Calculations on LaPd2Hg2 intermetallic (Fmmm, No. 69) with GGA-PBEsol yield an electronic density of states near the Fermi level (within about 0.4 eV) of 0.534 states/eV per atom.

Calculations on a (001)-oriented surface of zirconium sulfide (Zr5S2) (C2/c, No. 15) (film thickness 9.6 Å) with r2SCAN+SOC yield a work function of 3.47 eV.

With GGA-PBEsol, we obtain for CaIn2TeS3 (C2, No. 5) a volume of 26.5 Å³ per atom.

Calculations on a (11-20)-oriented surface of magnesium cadmium zinc selenide (Mg2CdZn2Se5) (R3m, No. 160) (film thickness 4.1 Å) with HLE16 yield a calculated E_gap of 3.39 eV.

With HSE, we obtain for CsICl6 (R-3m, No. 166) a calculated max. energy gap near EF of 2.859 eV and a calculated HOMO-LUMO gap of 2.859 eV.

Calculations on a zirconium-on-titanium substitution (ZrTi) in TiAl7 intermetallic (P2/m, No. 10) (1/4 substitution) with WC yield an electronic density of states near the Fermi level (within about 0.4 eV) of 0.461 states/eV per atom.

Calculations on a neutral palladium vacancy defect (VPd) (next to 4 Cu and 8 Pd) in Pd6CuBi intermetallic (P4/mmm, No. 123) (32-atom supercell) with GGA-PBEsol yield an electronic density of states near the Fermi level (within about 0.4 eV) of 0.886 states/eV per atom.

Calculations on a germanium-on-tantalum substitution (GeTa) (site 1 of 2) in 4Hb-TaS2 (1/12 substitution) with rVV10 yield an electronic density of states near the Fermi level (within about 0.4 eV) of 0.498 states/eV per atom.